wz-AlN:Ca,Sn with 25% Ca and 25% Sn as percentages of all cation sites (fully relaxed, single Al₂₄Ca₁₂Sn₁₂N₄₈ SQS) was studied in DFT (LDA) (remark: not checked against measurements), where its lattice constant a equals 3.345 Å and its lattice constant c equals 5.271 Å. the oxidative addition Pt(CH₂CHCH₂)₂(g) + HCl(g) → PtH(CH₂CHCH₂)₂Cl(g) was studied in transition-state theory with Eckart tunneling on ωB97M-V//ωB97X-D3(BJ) (remark: this method missed its lab check on rates; may be far slower at low pressure), where its log10 of the rate constant in cm³ molecule⁻¹ s⁻¹ (100 °C, high-pressure limit) equals -25.8, its log10 of the rate constant in cm³ molecule⁻¹ s⁻¹ (200 °C, high-pressure limit) equals -23.1, its log10 of the rate constant in cm³ molecule⁻¹ s⁻¹ (300 °C, high-pressure limit) equals -21.3 and its log10 of the rate constant in cm³ molecule⁻¹ s⁻¹ (400 °C, high-pressure limit) equals -20.0. Within ωB97M-V/SMD//B3LYP-D4 with 12 explicit outer waters and a learned potential's vibrations, the aqueous conversion of [Bi(C6H4O7)(H2O)3]⁻ (pentagonal pyramidal, singlet, ligand bound by 1 alcohol O and 2 carboxyl O) to [Bi(C6H4O7)(H2O)3]⁻ (octahedral, singlet, ligand bound by 1 alcohol O and 2 carboxyl O) (ligand, in any protonation state: citrate) (remark: not checked against measurements; unsure by about 10 kJ/mol) is found to have a standard Gibbs energy change at 25 °C of 22.0 kJ/mol. The complex formed by C on the Si site and C on the Si site in 3C-SiC (3C polytype, charge +1, Cs symmetry, local vibrational mode: the 4th highest of 5, in a phonon gap) was studied in DFT (r2SCAN), where its share of the mode's kinetic energy (on a C 1.68 Å from the defect's C, the higher in share of 2 such) equals 0.33, its share of the mode's kinetic energy (on a C 1.68 Å from the defect's C, the lower in share of 2 such) equals 0.21, its share of the mode's kinetic energy (on the defect's C with the longer distance to its nearest C) equals 0.15 and its share of the mode's kinetic energy (on a C 1.69 Å from the defect's C) equals 0.04. cleavage of Si-O in Si(CH₂NH₂)(OH)₂-OSiH₃ by H₃PO₄ in water, Si(CH₂NH₂)(OH)₂-OSiH₃ being a cluster model of either a low-k film or a silane monolayer (3 additional explicit H₂O, etchant at 1 mol L⁻¹, associative reaction path) was studied in ωB97M-V/SMD//B3LYP-D4 (remark: this method missed its lab check), where its gas-phase electronic part of the Gibbs energy barrier at 25 °C equals 75.0 kJ/mol, its continuum solvation part of the Gibbs energy barrier at 25 °C equals -22.9 kJ/mol, its zero-point part of the Gibbs energy barrier at 25 °C equals -8.4 kJ/mol, its thermal enthalpy part of the Gibbs energy barrier at 25 °C equals -1.9 kJ/mol and its entropic (-TΔS) part of the Gibbs energy barrier at 25 °C equals 8.1 kJ/mol. Within TASK, C on O's site near the interface of amorphous Al2O3 on bixbyite In2O3(001) (2.5 Å into the bixbyite In2O3 from interface 1) (remark: one site in one model; shallow levels aren't counted; the defect moves or rebonds away from this site; includes a wider rearrangement of the stack) is found to have a stable charge with the Fermi level at the VBM of bixbyite In2O3 of 6 e and a stable charge with the Fermi level at the CBM of bixbyite In2O3 of 2 e. Within DD-PBE0 on r2SCAN geometries, interstitial Co in amorphous Ge₂As₃Se₅ (charge q = +1, E_F − E_VBM = E_g/2, mean of the per-cell minimum-energy sites) (remark: not checked against measurements; a learned potential made the glass; the guest binds to a flaw of the glass in some cells) is found to have a solution energy (against a free Co atom) of -3.97 eV. Bi replacing Ca in fluorite CaF₂ was studied in hybrid DFT (HSE06), where its distance from the Bi atom to its nearest neighbour, F (charge +3) equals 2.11 Å, its displacement of the Bi atom from the lattice site (charge +3) equals 0.00 Å, its distance from the Bi atom to its nearest neighbour, F (charge +2) equals 2.22 Å, its displacement of the Bi atom from the lattice site (charge +2) equals 0.00 Å, its distance from the Bi atom to its nearest neighbour, F (charge -1) equals 2.25 Å and its displacement of the Bi atom from the lattice site (charge -1) equals 0.53 Å. Within DFT (r2SCAN), an N vacancy with added 2 H near the interface of Si3N4 on the polar faces of Al0.25Ga0.75N (1.4 Å into the Al0.25Ga0.75N from interface 1, the metal face, (0001), of Al0.25Ga0.75N against Si3N4) (remark: one site in one model; a metastable level in HSE06; its depth differs with its charge; the same calculation in HSE06 missed its lab check) is found to have a transition level above valence band of Al0.25Ga0.75N (0/-1) of 2.75 eV. a single Mo adatom on Ta(100) was studied in transition-state theory on RPBE with r2SCAN+rVV10's prefactor (remark: the same calculation in r2SCAN+rVV10 missed its lab check on barriers), where its rate per path of hopping in the easiest direction (25 °C) equals 1.8e-11 s⁻¹, its rate per path of hopping in the easiest direction (100 °C) equals 8.7e-07 s⁻¹, its rate per path of hopping in the easiest direction (250 °C) equals 0.19 s⁻¹ and its rate per path of hopping in the easiest direction (400 °C) equals 180 s⁻¹. A surface Hf atom (bonded to 6 O, and to F of the adsorbate; 0.9 Å below the adsorbate-free surface's top heavy atom; one of 2 alike) beside reacted F2 (split into 2 × F (on Hf)) on hydroxylated (001) face of monoclinic-phase HfO₂ bearing 7.6 bridging OH groups per square nanometer (adsorption density 0.95 nm⁻²) was studied in HSE06 ΔSCF on r2SCAN+rVV10 geometries (remark: its lab check passed, but had no case like this; its calibration, in a metal, may not carry over; other products may be lower; less sure for a transition metal in a compound), where its core-level Hf 4f7/2 binding energy (from the vacuum level of the adsorbate-free surface, calibrated to one measured line) equals 21.26 eV. The complex formed by La replacing Al and Y replacing Al in alpha-Al₂O₃ (charge +1, spin 1/2, about C1 symmetry, nucleus: O with 2 Al at 1.88 to 1.95 Å, 1 O at 2.12 Å, 1 La at 2.20 Å and 1 Y at 2.26 Å, 2.12 Å from the atom with the most spin) was studied in hybrid DFT (HSE06), where its net p spin on the atom (in its PAW sphere) equals 0.363 electrons. Within PBEsol on HSE06 geometries, the complex formed by C replacing Si and Zr replacing Si in α-quartz SiO₂ (P3₂21, No. 154) (charge -1, spin 1/2, about C1 symmetry, nucleus: O with 1 C at 1.38 Å and 1 Si at 1.63 Å, 1.38 Å from the atom with the most spin) (remark: a lower, rearranged state exists) is found to have an isotropic ¹⁷O hyperfine coupling a of -14.3 MHz, an axial ¹⁷O hyperfine coupling b (A∥ = a + 2b) of -17.1 MHz, a quadrupole coupling eQVzz/h of ¹⁷O of -8.02 MHz and a net spin on the atom (in its Voronoi cell) of 0.098 electrons. Within PBEsol on rescaled r2SCAN geometries, a free-standing 0.61 nm diameter [111] nanowire of TaC (Fm-3m) (20 atoms per repeat, as Ta10C10) is found to have a largest atomic magnetic moment of 0.21 μB, a lowest atomic magnetic moment (negative if opposed to the largest) of 0.00 μB and a net sum of the atomic magnetic moments (per 20-atom cell) of 1.04 μB. Within RPBE on r2SCAN+rVV10 geometries, a wurtzite Al₀.₆₇Sc₀.₃₃N(0001) capacitor with short-circuited Mo(110) electrodes (8 cation planes thick, ordered alloy with zigzag chains of the rarer cation, bcc Mo strained to fit the film, abrupt single-domain model, with Ru in place of the metal of the electrode's first plane at its top interface, polarized away from the top interface) (remark: the same calculation in HSE06 missed its lab check; an electrode reconstructed) is found to have an electron barrier (interface that the polarization points away from) of 1.40 eV, an electron barrier (interface that the polarization points toward) of 1.20 eV, a hole barrier (interface that the polarization points away from) of 1.52 eV and a hole barrier (interface that the polarization points toward) of 1.71 eV. Within r2SCAN+rVV10 on rescaled rev-vdW-DF2 geometries, Nb in place of one Ni atom 0.1 Å below the Ni/Si-terminated NiSi(010) surface (axes b < a < c) (remark: the same calculation in rev-vdW-DF2 missed its lab check on pure metals) is found to have a substitution energy (Nb taken from solid Nb, Ni returned to ferromagnetic solid Ni) of 0.72 eV and a segregation energy (from the like site 5.0 Å deep, negative if this site is favored) of -1.40 eV. An O atom (bonded to 3 Ga at 1.84 to 2.00 Å) (the highest in coupling of 3 such) in amorphous Ga₂O₃ (a-Ga₂O₃) (pristine, quenched model 6) was studied in LAK on r2SCAN geometries (remark: such values missed their lab check; a learned potential made the glass), where its quadrupole coupling C_Q of ¹⁷O equals 5.87 MHz. N diffusion along the coincidence interface between Ir (111) and the Al-terminated (0001) face of α-Al₂O₃ (domain-matched at 3:1 surface unit cells, 30° twist, Al₂O₃ carrying strains of -1.1% and -1.1%) was studied in DFT (r2SCAN) (remark: this method missed its lab check; an idealized interface; the cell's two interfaces act on each other across the thin layer), where its migration barrier of the interstitial N (along [-101]) equals 1.42 eV and its migration barrier of the interstitial N (along [1-21]) equals 1.42 eV. Within RPBE//rev-vdW-DF2, Rh(EtCp)(CO)2 adsorbed on Rh(111) precovered with 10.2 O per nm² (lateral cell area: 1.57 nm²) (remark: the same calculation in rev-vdW-DF2 missed its lab check on clean surfaces; it may split as it lands) is found to have a change in adsorption energy from the clean surface (positive if weaker) of 1.50 eV. An O atom (bonded to 4 In; 3.05 Å from the defect) at an O vacancy (charge 0; the missing O was bonded to 3 In; nearest metals In at 1.6 Å, In at 1.7 Å, In at 2.0 Å and In at 3.8 Å) in amorphous In-Zn mixed oxide with a molar In-to-Zn ratio of 5:1 was studied in LAK on r2SCAN geometries (remark: such values missed their lab check; a learned potential made the glass), where its quadrupole coupling C_Q of ¹⁷O equals 1.55 MHz. Co in an interstitial position in alpha-Ge (at the measured lattice, charge +1, spin 1, about Td symmetry, nucleus: Ge with 4 Ge at 2.45 to 2.49 Å and 1 Co at 2.85 Å, 2.85 Å from the atom with the most spin, mean of 6 alike) was studied in hybrid DFT (HSE06) (remark: the isotropic part lacks core polarization), where its isotropic ⁷³Ge hyperfine coupling a equals -4.92 MHz and its axial ⁷³Ge hyperfine coupling b (A∥ = a + 2b) equals 0.11 MHz. Within r2SCAN+rVV10//rev-vdW-DF2, the Si₂Cl₆* → 2 SiCl₃* step on the Si-terminated Mo₃Si(110) surface at a precoverage of 3.0 CO per nm² (lateral cell area: 1.35 nm²) (remark: the same calculation in rev-vdW-DF2 missed its lab check on clean surfaces' barriers; DFT didn't follow the whole path; it binds differently on the clean surface; the clean surface's value is doubtful) is found to have an energy of the transition state less that on the clean surface, both relative to the gas of 0.41 eV. a bilayer of GaSe-type GaInS2 (S-Ga-In-S from the bottom) on PtSe2 in AbC AbbA stacking (sites lettered from the bottom, anions in capitals, strained to a common lattice) was studied in optB86b-vdW (remark: not checked against measurements), where its computed band gap equals 1.2 eV. An O atom (in C3NiO3; bonded to C; one of 3 alike) of the adsorbed product of the step Ni(CO)4 → Ni(CO)3* + CO on β-Si3N4(0001) with 6.0 NH2 and 6.0 NH per nm² (coverage 0.67 per nm²) was studied in r2SCAN ΔSCF on r2SCAN+rVV10 geometries (remark: not checked against measurements; the product may have lower forms; less sure, as electrons probably drifted into a level that the hole pulls down), where its core-level O 1s binding-energy shift (relative to O bonded to C in gaseous Ni(CO)4) equals -2.76 eV and its final-state (screening) part of the O 1s shift (relative to O bonded to C in gaseous Ni(CO)4) equals -1.12 eV.